{"compound": "GeRu5", "space_group": "P2/m", "system": "under uniaxial strain of -1% in the [010] direction", "method": "r2SCAN meta-GGA", "density of states within about 0.2 eV of the Fermi level [states/eV per atom]": 1.034, "energy relative to the unstrained cell [meV/atom]": 1.050, "uniaxial stress, positive in tension [GPa]": -2.415}
{"compound": "B2Cr2In", "space_group": "Cmmm", "system": "+4.5% strain along the [010] axis, no transverse cell relaxation", "method": "DFT (PBEsol)", "density of states within about 0.2 eV of the Fermi level [states/eV per atom]": 0.732, "energy relative to the unstrained cell [meV/atom]": 14.76, "uniaxial stress, positive in tension [GPa]": 9.212}
{"compound": "Ti2TaN3", "space_group": "Immm", "method": "DFT (PBEsol)", "density of states within about 0.2 eV of the Fermi level [states/eV per atom]": 0.407, "shear modulus (Hill average) [GPa]": 188.0, "Young's modulus (Hill average) [GPa]": 470.8, "Drude plasma energy (mean over directions) [eV]": 8.736, "resistivity times mean free path, ρλ (mean over directions) [10⁻¹⁶ Ω m²]": 5.341, "Poisson's ratio (Hill average)": 0.252}
{"compound": "trigonal BaSi2", "space_group": "P-3m1", "system": "(0001)-plane biaxial strain: +1.5%, cell clamped out of plane", "method": "WC", "density of states within about 0.2 eV of the Fermi level [states/eV per atom]": 0.337, "mean Fermi velocity [10⁵ m/s]": 5.521}
{"compound": "C11b PdTi2", "method": "r2SCAN meta-GGA", "density of states within about 0.2 eV of the Fermi level [states/eV per atom]": 0.588, "mean Fermi velocity [10⁵ m/s]": 4.475, "shear modulus (Hill average) [GPa]": 67.46, "Young's modulus (Hill average) [GPa]": 176.4, "elastic constant C11 [GPa]": 243.8, "elastic constant C12 [GPa]": 99.66}
{"compound": "AuBa2", "space_group": "R-3m", "method": "HSEsol", "density of states within about 0.2 eV of the Fermi level [states/eV per atom]": 0.823, "mean Fermi velocity [10⁵ m/s]": 4.260}
{"compound": "Ni2Si2Zr", "space_group": "I4/mmm", "system": "(001) in-plane biaxial strain of -1.2%", "method": "r2SCAN meta-GGA", "density of states within about 0.2 eV of the Fermi level [states/eV per atom]": 0.588, "energy relative to the unstrained cell [meV/atom]": 3.117, "mean in-plane stress, positive in tension [GPa]": -3.025}
{"compound": "Ir3Mg", "space_group": "Imm2", "system": "P = 12 GPa", "method": "SCAN", "density of states within about 0.2 eV of the Fermi level [states/eV per atom]": 0.380, "mean Fermi velocity [10⁵ m/s]": 6.328}
{"compound": "C2CdPTi4", "space_group": "P-6m2", "system": "constrained to the Ti4InC2P lattice", "method": "OFR2", "density of states within about 0.2 eV of the Fermi level [states/eV per atom]": 0.586}
{"compound": "CoNi2Pd", "space_group": "R3m", "system": "(0001) in-plane biaxial strain of +1.2%", "method": "r2SCAN meta-GGA", "density of states within about 0.2 eV of the Fermi level [states/eV per atom]": 1.051, "mean Fermi velocity [10⁵ m/s]": 3.207, "spin polarisation near the Fermi level [%]": -70.04, "largest spin moment on one atom [μB]": 2.067, "energy relative to the unstrained cell [meV/atom]": 4.307, "mean in-plane stress, positive in tension [GPa]": 4.550}
{"compound": "AgGeSeS2", "space_group": "C2/m", "system": "+3% biaxial strain in the (001) plane", "method": "HSE12s", "density of states within about 0.2 eV of the Fermi level [states/eV per atom]": 0.533}
{"compound": "LaPd2Y", "space_group": "Fm-3m", "method": "WC", "density of states within about 0.2 eV of the Fermi level [states/eV per atom]": 0.733, "mean Fermi velocity [10⁵ m/s]": 5.401}
{"compound": "La2RuCu3", "space_group": "R-3m", "method": "r2SCAN meta-GGA", "density of states within about 0.2 eV of the Fermi level [states/eV per atom]": 0.584, "Drude plasma energy (mean over directions) [eV]": 3.600, "Drude plasma energy (in the basal plane) [eV]": 3.776, "Drude plasma energy (along c) [eV]": 3.218, "resistivity times mean free path, ρλ (mean over directions) [10⁻¹⁶ Ω m²]": 14.73, "resistivity times mean free path, ρλ (in the basal plane) [10⁻¹⁶ Ω m²]": 13.40}
{"compound": "RhTa4Zr", "space_group": "P4/mmm", "method": "TM", "density of states within about 0.2 eV of the Fermi level [states/eV per atom]": 0.974}
{"compound": "AsISn2", "space_group": "R-3m", "method": "HSE06 hybrid DFT", "density of states within about 0.2 eV of the Fermi level [states/eV per atom]": 0.070}
{"compound": "AgPd5Ta4", "space_group": "Cmmm", "method": "r2SCAN+rVV10", "density of states within about 0.2 eV of the Fermi level [states/eV per atom]": 0.583}
{"compound": "Ba2Rh2Zn", "space_group": "R-3m", "system": "-2.4% biaxial strain in the (0001) plane, other dimensions held", "method": "DFT (PBEsol)", "remark": "doubtful: the cells may differ in a second way, such as a distortion that only some of them made, so their differences needn't come from the stated change", "density of states within about 0.2 eV of the Fermi level [states/eV per atom]": 0.797, "mean in-plane stress, positive in tension [GPa]": -1.143}
{"compound": "Cu2GeTe3", "space_group": "Imm2", "system": "(010) in-plane biaxial strain of -2%", "method": "r2SCAN+SOC", "density of states within about 0.2 eV of the Fermi level [states/eV per atom]": 0.130, "energy relative to the unstrained cell [meV/atom]": 7.183, "mean in-plane stress, positive in tension [GPa]": -2.183}
{"compound": "A15 InNb3", "system": "P = 6 GPa", "method": "optB88-vdW", "density of states within about 0.2 eV of the Fermi level [states/eV per atom]": 1.520}
{"compound": "AlCuRhSc", "space_group": "F-43m", "method": "DFT (PBEsol)", "density of states within about 0.2 eV of the Fermi level [states/eV per atom]": 0.550, "mean Fermi velocity [10⁵ m/s]": 5.299, "shear modulus (Hill average) [GPa]": 49.75, "Young's modulus (Hill average) [GPa]": 133.9, "elastic constant C11 [GPa]": 186.1, "elastic constant C12 [GPa]": 124.5}
{"compound": "Co2RuSi2", "space_group": "I4/mmm", "system": "(001) in-plane biaxial strain of -1%", "method": "DFT (PBEsol)", "density of states within about 0.2 eV of the Fermi level [states/eV per atom]": 1.177, "energy relative to the unstrained cell [meV/atom]": 1.440, "mean in-plane stress, positive in tension [GPa]": -2.068}
{"compound": "BaZn", "space_group": "Pm-3m", "method": "HSE06 hybrid DFT", "density of states within about 0.2 eV of the Fermi level [states/eV per atom]": 0.710, "mean Fermi velocity [10⁵ m/s]": 6.330}
{"compound": "AlCaF6", "space_group": "Fm-3m", "method": "HSE06 hybrid DFT", "density of states within about 0.2 eV of the Fermi level [states/eV per atom]": 1.219, "shear modulus (Hill average) [GPa]": 19.76, "Young's modulus (Hill average) [GPa]": 53.35, "elastic constant C11 [GPa]": 138.0, "elastic constant C12 [GPa]": 19.81, "elastic constant C44 [GPa]": 7.43}
{"compound": "ordered ZnSe0.5Te0.5", "space_group": "R-3m", "system": "constrained to the Sn2SeTe lattice", "method": "DFT (PBEsol)", "density of states within about 0.2 eV of the Fermi level [states/eV per atom]": 0.840}
{"compound": "ordered HgMnS1.5Te0.5", "space_group": "Pm", "method": "DFT (PBEsol)", "density of states within about 0.2 eV of the Fermi level [states/eV per atom]": 0.251, "largest spin moment on one atom [μB]": 3.527}
{"compound": "Ni2PtSc3", "space_group": "P4/mmm", "method": "HSE06 hybrid DFT", "density of states within about 0.2 eV of the Fermi level [states/eV per atom]": 0.482}
{"compound": "GeHf2Sb3", "space_group": "P-4m2", "method": "rev-vdW-DF2", "density of states within about 0.2 eV of the Fermi level [states/eV per atom]": 0.368}
{"compound": "PdZnZr4", "space_group": "Cmmm", "method": "optPBE-vdW", "density of states within about 0.2 eV of the Fermi level [states/eV per atom]": 0.639}
{"compound": "ordered Ga0.75Al0.25As0.25Sb0.75", "space_group": "P3m1", "system": "under uniaxial strain of -1% in the [11-20] direction", "method": "DFT (PBEsol)", "density of states within about 0.2 eV of the Fermi level [states/eV per atom]": 0.036, "energy relative to the unstrained cell [meV/atom]": 0.703, "uniaxial stress, positive in tension [GPa]": -0.842}
{"compound": "C2CrMoTaV", "space_group": "P4mm", "system": "under uniaxial strain of -2% in the [110] direction", "method": "HSE06 hybrid DFT", "density of states within about 0.2 eV of the Fermi level [states/eV per atom]": 0.414, "energy relative to the unstrained cell [meV/atom]": 9.040, "uniaxial stress, positive in tension [GPa]": -13.29}
{"compound": "AuPSr", "space_group": "P-6m2", "method": "r2SCAN meta-GGA", "density of states within about 0.2 eV of the Fermi level [states/eV per atom]": 0.137}
{"compound": "Al2AsIn2N3", "space_group": "Pm", "system": "(001) in-plane biaxial strain of -1%", "method": "r2SCAN+SOC", "density of states within about 0.2 eV of the Fermi level [states/eV per atom]": 0.110, "energy relative to the unstrained cell [meV/atom]": 2.218, "mean in-plane stress, positive in tension [GPa]": -2.362}